Compound & Space group & Case & Theory & Remark & Surface formation energy [J m⁻²] & experimental value \\
\hline
monoclinic ZrO$_2$ & P2$_1$/c & (010) face, 5.2 Å thick & DFT-PBEsol & - & 2.4 & ZrO2 (monoclinic, P21/c): mean surface energy = 3.4 J/m² (surface enthalpy, anhydrous surface, averaged over facets, calorimetry on nanoparticles) \\
orthorhombic Cs$_3$HF$_2$ & Immm & (001) face, 19.2 Å thick & SevenNet-l3i5 (machine-learned potential) & - & 0.2 & - \\
CsCl-type RbCl & - & (110) face, 16.5 Å thick & DFT-PBEsol & - & 0.2 & - \\
α-Ga$_2$O$_3$ & - & (0001) face, 6.7 Å thick & DFT-PBEsol & - & 1.0 & - \\
rhombohedral MgHgS$_2$ & R3m & (11$\bar{2}$0) face, 8.3 Å thick & DFT-PBE & - & 0.3 & - \\
tetragonal AlTaO$_4$ & I4$_1$md & (110) face, 6.9 Å thick & LAK & doubtful: it includes the strain energy of another functional's geometry & 1.3 & - \\
trigonal CuInSSe & P3m1 & (11$\bar{2}$0) face, 6.0 Å thick & DFT-PBEsol & - & 0.4 & - \\
1T-NiTe2 & P-3m1 & (10-10) surface, 13.3 Å film & DFT-PBE & - & 0.4 & - \\
tetragonal SrPbHf$_2$O$_6$ & I$\bar{4}$2m & (100) face, 11.4 Å thick & WC & doubtful: it includes the strain energy of another functional's geometry & 1.3 & - \\
ε-TiH2 & I4/mmm & (101) surface, 7.6 Å film & PET-MAD-S 1.6 (machine-learned potential) & - & 1.1 & - \\
rhombohedral GaAlPSb & R3m & (11$\bar{2}$0) face, 4.1 Å thick & PET-OMat-S (machine-learned potential) & - & 0.4 & - \\
orthorhombic PbSiO$_4$ & Pmn2$_1$ & (100) face, 6.0 Å thick & DFT (LDA) & - & 0.6 & - \\
orthorhombic InGaN$_2$ & Pmc2$_1$ & (010) face, 17.7 Å thick & DFT-PBE & - & 1.4 & - \\
orthorhombic BaFe$_2$S$_3$ & Cmcm & (110) face, 13.2 Å thick & MACE-MPA-0 (machine-learned potential) & - & 0.3 & - \\
frankdicksonite (BaF$_2$) & - & (111) face, 14.5 Å thick & DFT-PBE & - & 0.3 & surface energy = 0.28 J/m² ((111) face, cleavage) \\
rhombohedral RhPt & R$\bar{3}$m & (11$\bar{2}$0) face, 5.4 Å thick & PET-MAD-S 1.6 (machine-learned potential) & - & 2.4 & - \\
cubic CsI & Fm$\bar{3}$m & (110) face, 5.4 Å thick & DFT-PBEsol & - & 0.1 & - \\
rhombohedral Sb & R-3m & (10-11) surface, 18.0 Å film & DFT-PBEsol & doubtful: it includes the strain energy of another functional's geometry & 0.5 & - \\
orthorhombic FeCoNi & Imm2 & (010) face, 8.7 Å thick & PET-OMat-S (machine-learned potential) & - & 2.5 & - \\
L1₁-ordered PtCu & - & (10$\bar{1}$0) face, 6.3 Å thick & DFT-PBE & - & 1.8 & - \\
hieratite (K$_2$SiF$_6$) & - & (110) face, 11.7 Å thick & DFT-r2SCAN & doubtful: it includes the strain energy of another functional's geometry & 0.2 & - \\
RhCuAl2 & C2/m & (010) surface, 5.7 Å film & PET-MAD-S 1.6 (machine-learned potential) & - & 1.8 & - \\
TiNiGe2 & Pmn21 & (100) surface, 3.9 Å film & PET-OMat-S (machine-learned potential) & - & 1.0 & - \\
L12 TaCo3 & Pm-3m & (111) surface, 6.3 Å film & PET-MAD-S 1.6 (machine-learned potential) & - & 3.1 & - \\
rhombohedral AlGaMgO$_4$ & R3m & (11$\bar{2}$0) face, 4.7 Å thick & CHGNet 0.3.0 (machine-learned potential) & - & 0.6 & - \\
monoclinic Pt$_2$GeSi & P2$_1$/m & (010) face, 3.6 Å thick & DFT (LDA) & doubtful: it includes the strain energy of another functional's geometry & 1.4 & - \\
monoclinic Mg$_3$Zn$_2$HgO$_6$ & C2 & (100) face, 4.9 Å thick & DFT-PBE & doubtful: it includes the strain energy of another functional's geometry & 1.1 & - \\
reidite (ZrSiO$_4$) & I4$_1$/a & (001) face, 5.2 Å thick & rigid-ion Morse (force field) & - & 1.7 & - \\
orthorhombic Hf$_2$TiC$_3$ & Immm & (001) face, 4.8 Å thick & DFT-PBE & doubtful: it includes the strain energy of another functional's geometry & 3.7 & - \\
cubic FeGa & Pm$\bar{3}$m & (110) face, 6.1 Å thick & DFT (LDA) & doubtful: it includes the strain energy of another functional's geometry & 2.1 & - \\
orthorhombic InGaP$_2$ & Pmn2$_1$ & (100) face, 6.1 Å thick & DFT-PBE & - & 0.6 & - \\
orthorhombic ZnGeN$_2$ & - & (100) face, 13.6 Å thick & PET-OMat-S (machine-learned potential) & - & 1.5 & - \\